| formula | symmetry | case | theory | result |
|---|---|---|---|---|
| Pt6Cu5In | P2/m | - | r²SCAN | magnetic moment 0.0 μB per atom |
| O<sub>5</sub>Y<sub>2</sub>Zr | No. 63 | elements: metals | r²SCAN | energy of the cheapest swap of two unlike atoms 0.27 eV |
| PbSb2Te4 | R-3m | - | HSE06+D3 | calculated least direct gap 0.41 eV; calculated band gap with spin-orbit coupling 0.17 eV; density 7.34 g/cm³; energy above competing phases 9 meV/atom |
| L12 NiPt<sub>3</sub> | - | - | r²SCAN | magnetic moment 0.0 μB per atom |
| Ba<sub>3</sub>N<sub>2</sub>OZn(100) slab | No. 123 | - | r2SCAN+rVV10 | surface energy 0.7 J/m² |
| Mg<sub>2</sub>O<sub>8</sub>Sn<sub>3</sub> | No. 186 | - | r²SCAN | formation energy -2.1 eV per atom |
| AsN<sub>3</sub>Zn<sub>2</sub> | No. 36 | - | r²SCAN | formation energy -0.1 eV per atom |
| Cu<sub>2</sub>GeSe<sub>2</sub>Te(101) slab | No. 44 | - | RPBE | adsorption energy of O by RPBE 1.49 eV; adsorption energy of CO by RPBE -0.55 eV; adsorption energy of O less that of CO by RPBE 2.04 eV |
| scheelite LuO<sub>4</sub>V | - | - | a search for surface states (r2SCAN) | calculated semilocal surface band gap 2.93 eV |
| Ag<sub>24</sub>F<sub>48</sub>Mg<sub>7</sub>Sn | No. 2 | - | r²SCAN | formation energy -2.0 eV per atom |
| N<sub>2</sub>ScTa | No. 123 | - | r²SCAN | shear modulus 179 GPa; Young's modulus 445 GPa |
| CoCuSb<sub>2</sub>(02-21) slab | No. 164 | - | r²SCAN | work function 4.6 eV |